Calculated properties

Calculations on the (11$\bar{2}$0) ScSb surface [P6$_{3}$/mmc] (4.1 Å slab) with GGA-PBEsol yield a computed energy gap of 0.68 eV.

Calculations on the (110) surface of LaGa4Al [Cmcm] (8.6 Å film) with LDA yield a computed energy gap of 0.00 eV.

Calculations on the (110) surface of TiNbWAl [P4mm] (9.2 Å film) with PBEsol+DMFT yield a computed energy gap of 0.00 eV.

Calculations on Sn$_{3}$Hf$_{2}$S$_{9}$Se [Cm] with LDA yield a computed energy gap of 0.62 eV.